Simulation summary

cubic ruthenium aluminide (Pm-3m), helium hopping between interstitial positions; PBEsol on rescaled r2SCAN geometries (remark: not checked against measurements; the barrier differs much at the rougher settings that chose the path); Em (3D diffusion, without ZPE) 0.37 eV; 3D diffusion barrier with r2SCAN zero-point correction 0.36 eV
Si2N2O (amorphous), one H2 molecule, energetically preferred site in one glass model, centered 2.44 Å from the nearest atom of the unperturbed network, closest approach H–O at 2.21 Å; rev-vdW-DF2 on r2SCAN+rVV10 geometries (remark: not checked against measurements; a learned potential made the glass); solution energy E_sol (gas-phase reference, negative = bound) 0.03 eV
a free-standing (101) film of 8 cation layers cut from polar orthorhombic (Pca21) ZrO2, polar axis c, with 2 × (F⁻ added on the positive face and O replaced by F on the negative face) per 37 Å² cell; r2SCAN+rVV10 (remark: not checked against measurements); relative change in interlayer spacing from the bulk value for cation layers 1 and 2 (layer 1 at the positive face of the polarisation) -8.6 %; relative change in interlayer spacing from the bulk value for cation layers 2 and 3 (layer 1 at the positive face of the polarisation) 4.5 %; relative change in interlayer spacing from the bulk value for cation layers 3 and 4 (layer 1 at the positive face of the polarisation) -6.1 %; relative change in interlayer spacing from the bulk value for cation layers 4 and 5 (layer 1 at the positive face of the polarisation) 2.0 %; relative change in interlayer spacing from the bulk value for cation layers 5 and 6 (layer 1 at the positive face of the polarisation) -6.8 %; relative change in interlayer spacing from the bulk value for cation layers 6 and 7 (layer 1 at the positive face of the polarisation) 4.5 %
quartz (silicon dioxide) (P3221), native silicon interstitial, charge +1, spin 1/2, about C1 symmetry, nucleus: Si with 3 O at 1.59 to 1.62 Å and 1 Si at 2.30 Å, 2.3 Å from the atom with the most spin; HSE06 (remark: the state is in doubt; the isotropic part lacks core polarization); ²⁹Si isotropic hyperfine coupling constant -271 MHz; anisotropic ²⁹Si hyperfine constant b (A∥ = a + 2b) -16.7 MHz
O interstitial in amorphous In-Ga-Zn-O (In:Ga:Zn = 1:2:1), at a site where it rests at charge 0 as a peroxide ion, with O bonded to Zn at 2.04 Å, Zn at 2.04 Å, Zn at 2.05 Å, and O bonded to Ga at 2.01 Å, In at 2.20 Å; HSE06 (remark: a learned potential made the glass; not checked against measurements, and a related check on crystals missed; a single hole may be bound too weakly; one site in one model; includes a lasting rearrangement of the glass); charge-state transition level (−/2−) under the CBM 1.61 eV; charge-state transition level (−/2−) referenced to the VBM 1.09 eV
bixbyite indium sesquioxide (Ia-3), vacancy on the indium sublattice, charge 0, spin 1/2, on the In site with 6 O at a mean 2.19 Å, about C2 symmetry, nucleus: In with 6 O at 2.07 to 2.28 Å, 4.43 Å from the atom with the most spin, mean of 2 alike; DD-PBE0 on HSE06 geometries; indium-115 quadrupole coupling constant eQV_zz/h 172 MHz; net unpaired spin inside the atomic Voronoi polyhedron 0.000 electrons
the Σ85 (920)[001] symmetric tilt grain boundary in fcc Rh; r2SCAN; nearest-neighbour Rh–Rh spacing (minimum) 2.29 angstrom
amorphous Al2O3 with 7.2 OH/nm², Mo(CO)6 adsorbed on a full inhibitor layer of benzotriazole (bound by benzotriazole + OH* → C6H4N3* + H2O; 3.6 per nm²), less one molecule per cell,, cell footprint 1.11 nm²; optB88-vdW//r2SCAN+rVV10 (remark: not checked against measurements; includes a rearrangement of the surface; one patch of a glass that a learned potential made; the slab has a lower form); adsorption energy for molecular (undissociated) adsorption, negative if favourable -1.01 eV
interstitial C near the interface of SiO2 on 4H-SiC(11-20), 2.2 Å into the amorphous SiO2 from interface 1, bonded to 1 O + 1 Si at charge +2, bonded to 1 O + 2 Si at charge -2; HISS (remark: one site in one model; includes a wider rearrangement of the stack; the defect moves or rebonds away from this site; the same calculation in HSE06 missed its lab check); Fermi level above the 4H-SiC VBM at which charge states +2 and +1 have equal formation energy 0.01 eV
bare Co(0001), band of the skeletal bend at S bonded to C and three Co (mixed with the Co-S stretch of S bonded to C and three Co; skeletal bend at Co bonded to 9 Co and S; one mode per cell) at the reacting site after the step EtSH → SEt* + H* (EtSH dissociates at a bond to H), 0.8 nm² cell; rev-vdW-DF2 (remark: not checked against measurements; the product may have lower forms); IR band intensity per simulation cell (electric field along the surface normal) 0.0 km/mol
amorphous InGaZnO4 with an amorphous Al2O3 overlayer, Al atom (bonded to 4 O at 1.72 to 1.78 Å; 3.4 Å from the defect's centre; 0.9 Å into the amorphous InGaZnO4 from the interface) at an O vacancy with added 2 F (charge 0; 0.5 Å into the amorphous Al2O3 from the interface) in a stack; PBEsol ΔSCF on HSE06 geometries (remark: atoms' shifts narrowly missed their lab check; one small model of the interface; includes a wider rearrangement of the stack; atoms move off their sites; the frozen core made Al's shifts 12% off in test molecules; the band offset between the layers probably has the wrong sign); Al 2p CLS vs. mean BE inside defect-free a-Al2O3 -0.41 eV; initial-state component of the Al 2p binding-energy shift, referenced to the average peak position inside the pristine a-Al2O3 -0.21 eV; Al 2p final-state shift, referenced to the mean peak position in the interior of the pristine amorphous Al2O3 -0.20 eV
Al0.75Sc0.25N with 8.33% cation-site B doping in the layered-hexagonal (h-BN-type) phase, layers held planar, εxx = εyy = -3% referred to the wurtzite phase's (0001) plane, one SQS realization, Al32Sc12B4N48; r2SCAN+rVV10; mean atomic charge of Al from Bader analysis 2.51 e; mean atomic charge of B from Bader analysis 2.29 e; mean atomic charge of Sc from Bader analysis 1.86 e; mean atomic charge of N from Bader analysis -2.33 e
Al3Ni (Pnma), jump of one host Al atom into a neighboring Al vacancy, 2.72 Å jump with fractional vector -0.34, 0.11, 0.27, from the 8d Al site to an equivalent one; RPBE + a wind-force scattering model (remark: the same calculation in r2SCAN missed its lab check; its sign is often wrong in transition metals); electromigration wind-force coefficient K, Z*_wind × ρ, with j parallel to the jump vector (negative = force in the direction of electron flow) -114 uOhm cm
β-Si3N4(0001) surface with 6.0 NH2 and 6.0 NH groups per nm², etch step (*N)2SiF2 + H(g) → (*N)SiHF2 + *N• (H• breaking the Si-N back bond, from the Si side; once the site has reacted with 1 HF; the site also has a dative bond to *NH2), simulation cell with a 1.50 nm² cross-section parallel to the surface; r2SCAN+rVV10 (remark: not checked against measurements); adsorption energy before reaction (negative if bound) -0.16 eV; product energy with respect to the separated reactants 0.25 eV
Hf0.75Zr0.25O2 in the tetragonal P42/nmc structure with La replacing 6.25% of the cations, charge-balanced by vacancies on 1.56% of the O sites, zero external stress, random alloy modelled by one Hf23Zr7La2O63 SQS; r2SCAN+rVV10 (remark: this method missed its lab check; the tetragonal cell is distorted, and is tetragonal only on average; the cell is held, and may deform if free; linear only in small fields; the atoms moved further after the cell was relaxed, which leaves some stress); mean static k value at fixed strain 46.6; lowest principal static κ at fixed strain 24.2; middle eigenvalue of the static dielectric tensor at fixed strain 36.1; maximum principal static dielectric constant, strain-clamped 79.4
gaseous WOBr, N2 bath gas at 100 Pa, reactant at 10 Pa; unimolecular rate theory on ωB97M(2)//PBE0-D3(BJ) (remark: the same calculation in ωB97M-V missed its lab check on main-group rates; spin-orbit coupling is treated only roughly; a ground state's spin is unsure); log10 of the upper-bound overall first-order rate of one-step unimolecular decomposition in s⁻¹ at 100 °C -42.9; log10 of the upper-bound overall first-order rate of one-step unimolecular decomposition in s⁻¹ at 200 °C -31.9; log10 of the upper-bound overall first-order rate of one-step unimolecular decomposition in s⁻¹ at 300 °C -24.7; log10 of the upper-bound overall first-order rate of one-step unimolecular decomposition in s⁻¹ at 400 °C -19.7
pseudomorphic Ge on Si(001), Si atom (bonded to 4 Si at 2.35 to 2.36 Å; 2.1 Å into the Si from the interface) in a stack; r2SCAN ΔSCF on HSE06 geometries (remark: atoms' shifts narrowly missed their lab check; one small model of the interface; the frozen core made Si's shifts 12% too large in test molecules); silicon 2p binding energy minus its average over the interior of the Si layer -0.02 eV
layered hexagonal (held flat) Al0.67Sc0.33N with Y on 16.7% of the cation sites, stress-free, one quasi-random Al24Sc16Y8N48 cell; r2SCAN+rVV10 (remark: not checked against measurements); total energy relative to the wurtzite structure 89.3 meV per formula unit
HfZrO4 (Pc), interstitial Ge, an ordered alloy, in the lowest form on its migration path; HSE06 (remark: a rival form or path lies close; not checked against measurements); P_min (q = 0), lowest principal value of the elastic dipole tensor Pij (P > 0 for expansion) 8.3 eV; second-largest principal component of the elastic dipole tensor for charge state 0 (positive if the defect expands the lattice) 20.7 eV; maximum eigenvalue of the elastic dipole tensor Pij for q = 0 (positive = expansive) 33.5 eV
a-InGaZnO4, O atom (bonded to 2 In, 1 Ga and 1 Zn; 3.54 Å from the defect) at an O vacancy holding one H (charge -1; as H on metal; the missing O was bonded to 2 In and 1 Zn; nearest metals In at 2.0 Å, In at 2.1 Å, Zn at 2.4 Å, Ga at 2.8 Å and Ga at 2.9 Å); r2SCAN (remark: not checked against measurements; a learned potential made the glass; metals trap two of the electrons, and in HSE06 such forms are almost never as stable as charge +1; without the cell's charged background, about 0.2 eV higher per unit of positive charge; with the core hole its sign may differ); O 1s XPS binding energy shift (initial-state approximation) referenced to the mean of all O sites in the defect-free film -0.36 eV; initial-state O 1s core-level binding energy shift relative to the same atom in the defect-free structure -0.03 eV
single Co adatom on Ru(0001) with Mn in a quarter of its top layer; RPBE (remark: not checked against measurements; the added element's arrangement is assumed); minimum activation energy for surface diffusion by hopping 0.450 eV
interfacial S at coincident Cu(001)/TiN(001), substituting for Cu 1.6 Å from the interface plane, one solute atom per 0.83 nm², matched at 13:9 surface cells, rotated by 33.7°, TiN strained by 1.5% and 1.5%; r2SCAN (remark: not checked against measurements; an idealized interface, with no sites tried inside the TiN); solute segregation energy, referenced to a substitutional site in bulk Cu (negative values favour segregation) -1.41 eV
gaseous Ru(EtCp)Me(CO), name: carbonyl(ethylcyclopentadienyl)(methyl)ruthenium; binary-encounter-Bethe (BEB) theory on Hartree-Fock orbitals with an ωB97M-V threshold (remark: not checked against measurements; Hartree-Fock's electronic state may differ from DFT's); maximum of the total ionization cross section σ_ion(E) for electron collisions 26.5 Å²; electron impact energy at maximum σ_ion 78 eV
amorphous In-Ga-Zn-O (In:Ga:Zn = 3:1:2), In atom (bonded to 6 O; 3.86 Å from the defect) at an O vacancy holding one H (charge +1; as H on metal; the missing O was bonded to 3 In and 1 Zn; nearest metals Zn at 1.8 Å, In at 2.1 Å, In at 2.5 Å, In at 2.6 Å and Zn at 3.6 Å); LAK on r2SCAN geometries (remark: such values missed their lab check, which had only other elements; a learned potential made the glass); indium-115 quadrupolar coupling C_Q -271 MHz
gas-phase insertion reaction of SiH2 with VOCl3 giving VO(SiH2Cl)Cl2; PW6B95-D3(BJ)//ωB97X-D3(BJ) (remark: the same calculation in ωB97M-V missed its lab check on transition metals' reaction enthalpies; a species has a lower, rearranged form); reaction enthalpy ΔHr (298 K) -222.2 kJ mol⁻¹
zinc-blende CdS (F-43m), B on S's site; r2SCAN; distance between B and its nearest neighbor S in the +3 charge state 1.83 angstrom; boron displacement from the lattice site in the +3 charge state 3.06 angstrom; distance between B and its nearest neighbor S in the +1 charge state 1.83 angstrom; boron displacement from the lattice site in the +1 charge state 2.91 angstrom
orthorhombic Ni3Sn (Pmmn), a < b setting; r2SCAN+SOC (remark: not checked against measurements); aa component of the squared intraband plasma frequency, (ħω_p,aa)² 23.0 eV²; bb component of the squared intraband plasma frequency, (ħω_p,bb)² 16.3 eV²; square of the intraband plasma energy along the c axis 21.0 eV²
decomposition of adsorbed Co(C2H4)Cl to adsorbed CoCl and adsorbed C2H4 on Al/Co-terminated CoAl(110); harmonic transition-state theory on r2SCAN+rVV10//rev-vdW-DF2 (remark: the same calculation in rev-vdW-DF2 missed its lab check on barriers; the energy of spin polarization is rev-vdW-DF2's; may be too high, as its change with spin is borrowed; the slab's lower magnetic state isn't used); log10 k_fwd (s⁻¹) at 200 °C 6.7; log10 k_fwd (s⁻¹) at 300 °C 8.0; log10 k_fwd (s⁻¹) at 400 °C 8.8
aqueous Ge-Sn scission with OH⁻ as the etching species (GeF3-SnH3 cluster for GeSn), extra explicit waters: 3, etchant: 1 M, mechanism: associative; B3LYP-D4/C-PCM (remark: this method missed its lab check); ΔG(lower → upper point) at T = 25 °C using the barrier-determining pair from ωB97M-V 124.8 kJ mol⁻¹
clean W(110), (cyclopentadienyl)tris(dimethylamido)hafnium adsorbed on a full inhibitor layer of octylphosphonic acid (bound by OctPO3H2 → PC8H18O3* + ½ H2; 5.4 per nm²), 1.48 nm² periodic slab, gas held at 10 Pa; transition-state theory on optB88-vdW//r2SCAN+rVV10 (remark: not checked against measurements; with estimated vibrations); log10 of the equilibrium site occupancy (fraction of sites) by the intact molecule at 250 °C, neglecting reactions -8.2
wurtzite gallium(III) nitride (P63mc), magnesium interstitial defect, q = +2, defect density 1×10²⁰ cm⁻³, without phonon-carrier scattering; r2SCAN + T-matrix and Boltzmann transport (remark: this method missed its lab check on dopants that give free carriers; the defect's scattering is probably a little low); average defect scattering rate of 1 THz phonons from the force-constant difference alone 0.039 ns⁻¹; average defect scattering rate of 1.5 THz phonons from the force-constant difference alone 0.23 ns⁻¹; average defect scattering rate of 2 THz phonons from the force-constant difference alone 0.85 ns⁻¹; average defect scattering rate of 3 THz phonons from the force-constant difference alone 8.0 ns⁻¹; average defect scattering rate of 4 THz phonons from the force-constant difference alone 99 ns⁻¹; average defect scattering rate of 6 THz phonons from the force-constant difference alone 110 ns⁻¹
0.5 ML O(3-fold hollow)/Mo(110)-(2×1), Hf atom (bonded to 4 Br, and to 2 O of the surface) of intact adsorbed HfBr4, 0.89 nm⁻² coverage; RPBE ΔSCF on r2SCAN+rVV10 geometries (remark: its lab check passed, but had no case like this; partly dissociated, with a bond stretched by over 18%; its calibration, in a metal, may not carry over; less sure for a transition metal in a compound); Hf 4f7/2 BE (vs. EF, one-point calibration to experiment) 16.14 eV